First-principles data

transition-state theory on optB88-vdW//r²SCAN+rVV10 (no better than guessing on published processes) predicts that the initial uptake of bis(cyclopentadienyl)dihydridomolybdenum after the inhibitor aniline (100 Pa; a layer with a one-molecule gap in each cell wherever it stays) on bare TiN(100) versus amorphous Al<sub>2</sub>O<sub>3</sub> with 7.2 OH per nm² (precursor partial pressure 10 Pa) (remark: r2SCAN+rVV10 missed its lab check on sticking probabilities; first steps on ideal surfaces, not a film's selectivity; one patch of a glass that a learned potential made; the limits are for a further step that takes 1 s or no time; the slab has a lower form; this approach missed its lab check on selectivity; uptake on TiN(100) is rough) has a lower limit of log10 of the uptake rate on TiN(100) over that on Al2O3 (150 °C) of -39.3 and a upper limit of log10 of the uptake rate on TiN(100) over that on Al2O3 (150 °C) of -30.9.